Simulation summary

## Si(111) with a full monolayer of H in on-top sites, band of the Si-H stretch of SiH bonded to three Si (4 modes per cell) at the reacting site before the step Si-H* + MoO2Cl2 → Si-MoO2Cl* + HCl, 1.2 nm² cell
rev-vdW-DF2 results
remark: not checked against measurements
I_IR per cell (E ⊥ surface): 61 km/mol

## twin boundary on the (411) plane of β-Sn
RPBE results
remark: the same calculation in r2SCAN missed its lab check; sensitive to the k-points
GB energy: 0.154 J m⁻²

## polar orthorhombic (Pca21) HfO2 with C on 6.25% of the cation sites, stress-free, one quasi-random Hf30C2O64 cell, uniform polarization reversal through the tetragonal structure
r2SCAN+rVV10 results
remark: not checked against measurements; the tetragonal structure is no minimum here, so the path may pass by others
polarization reversal barrier: 113.3 meV per formula unit
end-point energy difference of the switching path (final minus initial) at fixed dopant arrangement: -2.8 meV per formula unit
spontaneous polarisation along c, taken as half the switched charge: 50.4 μC cm⁻²

## ordered Hf0.5Zr0.5O2 (space group P2_1, #4), gold on the zirconium site, an ordered alloy, with the pure elements as reservoirs
r2SCAN with HSE06 band edges results
remark: not checked against measurements
formation energy for E_F in the middle of the band gap: 11.32 eV
most stable charge state with the Fermi level at midgap: -1 e

## H⁻ + B(AsH3)⁺ ion-pair channel of gas-phase BH(AsH3) under electron impact
r2SCAN-D4//ωB97X-D3(BJ) results
remark: not checked against measurements; a ground state's spin is unsure; a species has a lower, rearranged form; the neutral has a lower form
0 K thermochemical threshold energy: 10.24 eV

## pair of neutral V and Cu atoms in vacuum, lowest electronic state found, positive if the Cu end is positive
scalar-relativistic r2SCAN results
dipole moment with the atoms 0.2 Å apart: -1.08 D
dipole moment with the atoms 0.25 Å apart: -0.70 D
dipole moment with the atoms 0.3 Å apart: -1.01 D
dipole moment with the atoms 0.35 Å apart: -1.77 D
dipole moment with the atoms 0.4 Å apart: -2.85 D
dipole moment with the atoms 0.45 Å apart: -3.25 D

## m-ZrO2 (space group P21/c) with substitutional Ta at 3.12% of cation sites and N at 1.56% of anion sites, stress-free, one quasi-random Zr31TaO63N cell
r2SCAN+rVV10 results
unit-cell angle β: 99.2 deg
volume per cation: 34.97 Å^3

## a free-standing (-101) film of 8 cation layers cut from monoclinic (P21/c) HfO2, with 3 HCl taken up on each face per 35 Å² cell
r2SCAN+rVV10 results
remark: not checked against measurements
average Bader charge per cation in cation layer 1 from each surface, both sides averaged: 2.60 e
average Bader charge per cation in cation layer 2 from each surface, both sides averaged: 2.66 e
average Bader charge per cation in cation layer 3 from each surface, both sides averaged: 2.65 e
average Bader charge per cation in cation layer 4 from each surface, both sides averaged: 2.65 e